Computed values

According to RPBE ΔSCF on r2SCAN+rVV10 geometries, a surface Pd atom (bonded to 9 Pd, and to Ga of the adsorbate; level with the adsorbate-free surface's top heavy atom; one of 3 alike) beside reacted GaEt3 (split into C2H5Ga (on Pd) and 2 × C2H5 (on Pd)) on clean Pd(111) (at a coverage of 0.95/nm²) (remark: its lab check passed, but had no case like this; other products may be lower) has an EB(Pd 3d5/2) (EF = 0, calibrated to one experimental line) of 335.37 eV and a Pd 3d5/2 chemical shift referenced to the substrate's own Pd 3d5/2 line of 0.28 eV.